DFT results

r2SCAN+rVV10//rev-vdW-DF2 predicts that the (111) surface of TiSi [Pnma] (outer planes as cut: Si/Ti/Si/Ti at depths of 0.0/0.6/0.8/1.0 Å, axes: 6.5 × 3.6 × 5.0 Å) (remark: not checked against measurements) has a work function of 4.50 eV.
HSE gives a vanadium-for-Zn substitution in wurtzite ZnO [P6₃mc] (remark: less sure for a partly filled d or f shell; the host's gap may be too narrow; this method missed its lab check) a transition level above valence band (+3/+2) of 0.69 eV, a transition level below conduction band (+3/+2) of 1.86 eV, a transition level above valence band (+2/+1) of 1.40 eV and a transition level below conduction band (+2/+1) of 1.15 eV.
PBE0-D3(BJ)//ωB97X-D3(BJ) gives F⁻ formation from gaseous HfF(NH₂) by electron-induced ion-pair dissociation, leaving Hf(NH₂)⁺ (remark: not checked against measurements; the spin-orbit correction may lower a closed shell slightly too much) a thermochemical threshold energy at 0 K of 9.74 eV.
PBE0-D3(BJ)//ωB97X-D3(BJ) predicts that gaseous W(NtBu)⁻ (quartet, anion of: (tert-butylimido)tungsten) (remark: the doublet is spin-contaminated, so the true gap may differ much) has an electronic energy of the doublet relative to the quartet of 0.30 eV.
PBEsol on r2SCAN geometries predicts that an Ir substitutional in cubic Cu [Fm3̄m] (remark: not checked against measurements) has a solution energy (against bulk Ir) of 0.37 eV.
HSE06 on r2SCAN geometries gives a Zn atom (bonded to 4 O; 3.80 Å from the defect) at an O vacancy (charge 0; the missing O was bonded to 1 In, 1 Ga and 2 Zn; nearest metals Ga at 1.7 Å, In at 1.8 Å, Zn at 1.9 Å, Zn at 2.8 Å and Zn at 2.9 Å) in amorphous In-Ga-Zn oxide (In:Ga:Zn = 5:1:6) (remark: such values missed their lab check; a learned potential made the glass) a quadrupole coupling C_Q of ⁶⁷Zn of 22.2 MHz.
GGA-PBEsol gives perovskite BaTiO3 with 1 Mg for Ba in 8 formula units (stress-free, space group P4mm, pseudocubic axes a ≤ b ≤ c, single domain at 0 K and fixed strain) (remark: the same calculation in r2SCAN+rVV10 missed its lab check; the cell is polar, so this may be a frozen ferroelectric's response) a permittivity between fields of ±1 MV/cm (along b) of 122, a polarization induced by 1 MV/cm (along b) of 10.75 μC/cm² and an energy density stored at 1 MV/cm (along b) of 4.58 J/cm³.
PBEsol on HSE06 geometries predicts that the model's 4 Hf atoms bonded to five O and one N in the amorphous HfO2 in a stack of HfO2 on GaN(0001) (remark: atoms' shifts narrowly missed their lab check; one small model of the interface; the frozen core made Hf's shifts 21% too large in test molecules) has a mean initial-state Hf 4f binding-energy shift (relative to the mean line inside the amorphous HfO2) of -0.02 eV, a lowest initial-state Hf 4f binding-energy shift (relative to the mean line inside the amorphous HfO2) of -0.28 eV and a highest initial-state Hf 4f binding-energy shift (relative to the mean line inside the amorphous HfO2) of 0.47 eV.
r2SCAN ΔSCF on r2SCAN+rVV10 geometries predicts that an I atom (bonded to 3 Ir of the surface; one of 2 alike) of reacted TiI4 (split into I2Ti (on Ir) and 2 × I (on Ir)) on clean (111) surface of iridium (coverage 0.98 × 10¹⁴ cm⁻²) (remark: its lab check passed, but had no case like this; other products may be lower) has a core-level I 3d5/2 binding energy (from the Fermi level, calibrated to one measured line) of 619.76 eV.
transition-state theory on rev-vdW-DF2//r2SCAN+rVV10 predicts that the reaction MoCl5 → MoCl4* + Cl* at a full inhibitor layer of butylamine (bound by BuNH2 → C4H10N* + ½ H2; 5.6 per nm²) on clean TiN(100) (lateral cell area 1.78 nm², under 10 Pa of gas) (remark: not checked against measurements; from a constrained structure, not a true saddle; the adsorbed precursor is ionized, so this holds only at about one per cell; with estimated vibrations) has a log10 of the rate constant of the reaction from the adsorbed state in s⁻¹ (400 °C) of 5.3.
r²SCAN predicts that an O atom (bonded to 1 In and 3 Zn at 1.97 to 2.19 Å) (the lower in coupling of 2 such) in a-InGaZnO (In:Ga:Zn = 1:1:4) (melt-quench model no. 2, without defects) (remark: such values missed their lab check; a learned potential made the glass) has a quadrupole coupling C_Q of ¹⁷O of -2.70 MHz and a field-gradient asymmetry η of 0.50.
HSE06 on r2SCAN geometries predicts that an O atom (neighbours In at 2.11 Å (which has 6 O), In at 2.12 Å (4 O), Zn at 2.13 Å (4 O), In at 2.28 Å (3 O); 3.35 Å from the defect) at an O vacancy (charge 0; the missing O was bonded to 3 In; nearest metals In at 1.3 Å, In at 1.9 Å, In at 2.5 Å, In at 3.6 Å and In at 3.6 Å) in a-InGaZnO (In:Ga:Zn = 10:1:1) (remark: such values missed their lab check; a learned potential made the glass; includes a lasting rearrangement of the glass; the sign means little, as η is near 1) has a quadrupole coupling C_Q of ¹⁷O of 2.61 MHz and a field-gradient asymmetry η of 0.97.
r²SCAN predicts that a free-standing 1.18 nm thick (001) film of NbAs [I41md] (8 atomic layers, unlike faces with the top one Nb-terminated, 300 K, current along the more conductive in-plane <100> axis) (remark: not checked against measurements; magnetic here, unlike the bulk, perhaps spuriously) has a ballistic conductance per width (Fermi level shifted by -0.2 eV) of 5.89 G₀/nm, a ballistic conductance per width (Fermi level shifted by -0.1 eV) of 5.41 G₀/nm, a ballistic conductance per width (Fermi level shifted by +0.1 eV) of 4.07 G₀/nm and a ballistic conductance per width (Fermi level shifted by +0.2 eV) of 4.28 G₀/nm.
rev-vdW-DF2 gives the decomposition of surface-bound SiF₃N(CH₃)₂ to surface-bound N(CH₃)₂ and SiF₃ on silicon-terminated CoSi₂(111) (remark: this method missed its lab check; only an estimate, as no saddle converged) an activation barrier from the adsorbed reactant of 1.01 eV and an energy of the transition state relative to the gas-phase reactant of 0.48 eV.
PBE0-D3(BJ)//ωB97X-D3(BJ) predicts that gaseous HfEtCl3 (name: trichloro(ethyl)hafnium) (remark: not checked against measurements) has a vertical ionization energy of 9.79 eV, an adiabatic ionization energy of 8.95 eV, a vertical electron affinity of 0.25 eV, an adiabatic electron affinity of 0.73 eV and an anion vertical detachment energy of 1.80 eV.
r²SCAN predicts that an O atom (bonded to 1 In, 1 Ga and 1 Zn; 2.86 Å from the defect) at an O vacancy (charge 0; the missing O was bonded to 3 Ga; nearest metals Ga at 1.6 Å, Ga at 1.8 Å, Ga at 2.4 Å, Zn at 2.7 Å and Ga at 3.5 Å) in a-InGaZnO (In:Ga:Zn = 1:2:1) (remark: not checked against measurements; a learned potential made the glass; with the core hole its sign may differ) has an initial-state O 1s binding-energy shift (relative to its element's mean in the defect-free film) of -0.60 eV and an initial-state O 1s binding-energy shift (relative to the same atom without the defect) of 0.11 eV.
rev-vdW-DF2 gives the reaction CH3C(C)N* → CH3CC* + N* on Co(0001) (remark: this method missed its lab check) an activation barrier from the adsorbed reactant of 0.92 eV.
HSE06-D3(BJ)//r2SCAN+rVV10 with a ωB97M-V cluster correction gives the etch step (*O)3Si(CH3) + HF(g) + H2O(g) → (*O)2SiF(CH3) + *OH + H2O(g) (HF breaking the Si-O back bond, with H2O as the proton's relay) on single-silanol-terminated (101) surface of α-cristobalite SiO₂ with a hydroxyl density of 4.9 nm⁻² (1.63 nm² supercell) (remark: not checked against measurements; a better way to the gas may need less) a desorption energy of the gaseous product of 0.41 eV.
RPBE//rev-vdW-DF2 predicts that Al(CH₃)F* → Al(CH₃)* + F* on the Al-terminated Al₃Ti(110) surface has an activation barrier from the adsorbed reactant of 0.50 eV.
LAK with a full core hole on r2SCAN geometries gives an O atom (neighbours Ga at 1.90 Å (which has 5 O), Zn at 2.16 Å (4 O), In at 2.16 Å (5 O), Zn at 2.17 Å (5 O); 2.49 Å from the defect) at an O vacancy (charge +2; the missing O was bonded to 3 In and 1 Ga; nearest metals In at 2.3 Å, In at 2.3 Å, Ga at 2.5 Å, In at 2.6 Å and In at 3.4 Å) in amorphous In-Ga-Zn oxide (In:Ga:Zn = 5:1:3) (1 eV broadening, energy scale calibrated to ZnO's measured peak) (remark: not checked against measurements; a learned potential made the glass) a peak cross-section of the O K-edge absorption (1st of 3 peaks) of 1.25 Mb, a peak cross-section of the O K-edge absorption (2nd of 3 peaks) of 0.58 Mb and a peak cross-section of the O K-edge absorption (3rd of 3 peaks) of 0.51 Mb.
DLPNO-CCSD(T)/CBS//B3LYP-D4 plus ωB97M-V/SMD solvation predicts that Si–O bond cleavage in Si(OH)₃-OSiH₃ (a cluster model of SiO₂) by F⁻ in aqueous solution (extra explicit waters: 3, etchant: 1 M, mechanism: associative) (remark: this method missed its lab check; the change with temperature is unreliable) has a log10 of the Eyring rate per bond in s⁻¹ (80 °C, 1 mol/L of etchant) of 2.2.
r2SCAN+rVV10 predicts that w-AlN:Y with Y at 8.33% of cation sites ((0001) film, in-plane biaxial strain +3%, a single quasi-random Al₄₄Y₄N₄₈ configuration) has a mean Born effective charge of Al (perpendicular to c) of 2.57 e, a mean Born effective charge of Al (along c) of 2.75 e, a mean Born effective charge of Y (perpendicular to c) of 3.14 e, a mean Born effective charge of Y (along c) of 3.45 e, a mean Born effective charge of N (perpendicular to c) of -2.61 e and a mean Born effective charge of N (along c) of -2.81 e.
HSE06 on r2SCAN geometries gives an O atom (bonded to 2 In and 2 Zn; 3.58 Å from the defect) at an O vacancy holding one H (charge -1; as H on metal; the missing O was bonded to 1 Ga and 2 Zn; nearest metals Ga at 1.8 Å, Zn at 2.0 Å, Zn at 2.7 Å, Ga at 3.0 Å and Ga at 3.3 Å) in a-InGaZnO₄ obtained at a quenching rate of 3 K ps⁻¹ (remark: such values missed their lab check; a learned potential made the glass; metals trap two of the electrons, and in HSE06 such forms are almost never as stable as charge +1; includes a lasting rearrangement of the glass; the sign means little, as η is near 1) a quadrupole coupling C_Q of ¹⁷O of 2.93 MHz.
CCSD(T)//ωB97X-D3(BJ) predicts that the gas-phase ion-pair formation e⁻ + VS → V⁺ + S⁻ + e⁻ (remark: not checked against measurements; some of this molecule's thresholds have a large triples correction) has a thermochemical threshold energy at 0 K of 9.18 eV.
DD-PBE0 gives one added water molecule (whole or as two hydroxyls) in amorphous In-Zn oxide (In:Zn = 1:1) (at a site beside a void where it rests at charge 0 as two hydroxyls, with O bonded to Zn at 1.99 Å, Zn at 2.12 Å, Zn at 2.47 Å, and O bonded to Zn at 2.02 Å, In at 2.22 Å, Zn at 2.36 Å, Fermi level at the conduction band minimum, against water vapour) (remark: a learned potential made the glass; not checked against measurements, and a related check on crystals missed; without dispersion; one site in one model) a formation energy (charge 0) of -0.60 eV.
PBE0-D3(BJ) gives the gas-phase reaction In(NMe2)2(OH) → In(NMe2)(OH) + NMe2 a In-N distance to the leaving ligand in the reactant of 2.013 Å, a total Wiberg-Mayer bond order to the leaving ligand of 0.87, a relaxed force constant of the bond that breaks of 250 N/m, a Bader charge on the leaving ligand in the reactant of -0.52 e and an electronic dissociation energy to unrelaxed fragments of 223 kJ/mol.
r2SCAN-D4/SMD//B3LYP-D4 gives the wet-etch step in which aqueous OH⁻ breaks the Si-N bond of the SiCN cluster model Si(CH₃)(OH)₂-NHSiH₃ (extra explicit waters: 3, etchant: 1 M, mechanism: associative) (remark: this method missed its lab check; the change with temperature is unreliable; ωB97M-V's Si-N barriers are far below those from measured etch rates) a log10 of the Eyring rate per bond in s⁻¹ (80 °C, 1 mol/L of etchant) of 2.5.
scalar-relativistic r2SCAN predicts that an isolated pair of neutral S and In atoms (lowest electronic state found) has a highest occupied orbital energy (1.3 Å apart) of -4.42 eV, a highest occupied orbital energy (1.4 Å apart) of -4.75 eV, a highest occupied orbital energy (1.5 Å apart) of -5.08 eV, a highest occupied orbital energy (1.6 Å apart) of -5.40 eV, a highest occupied orbital energy (1.8 Å apart) of -5.91 eV and a highest occupied orbital energy (2 Å apart) of -6.28 eV.
B2GP-PLYP-D3(BJ)//ωB97X-D3(BJ) predicts that bond scission in a free InH₃(C₂H₄) molecule to form InH₃ and C₂H₄ (remark: not checked against measurements) has a bond dissociation energy at 0 K of 0.35 eV.
RPBE-D3//r2SCAN+rVV10 predicts that HCl bound to hydroxylated monoclinic ZrO₂(1̄11), areal density of bridging OH 4.5/nm² (coverage 0.75 per nm², reacted: split into Cl (on Zr) and H (on O), 1 Cl-H bond opened) (remark: not checked against measurements) has a reactive adsorption energy from the gas (negative if exothermic) of -1.64 eV.
RPBE//r2SCAN+rVV10 predicts that the reaction AlCl3(CO)2* + 3 H* (on O) → Al vacancy holding 3 H + AlCl3(CO)2(g) at a top Al atom (originally bonded to 3 O) on bare amorphous Al2O3 (1.11 nm² cell) (remark: not checked against measurements; a state may be metastable; one patch of a glass that a learned potential made) has a desorption energy of the etch product of 0.85 eV.
CCSD(T)//ωB97X-D3(BJ) predicts that dissociative ionization of gaseous SiH₃(OCH₂CF₃) by electron impact to give SiH₃, rearranged OCH₂CF₃⁺ and 2 outgoing electrons (remark: not checked against measurements) has a thermochemical threshold energy at 0 K of 12.59 eV.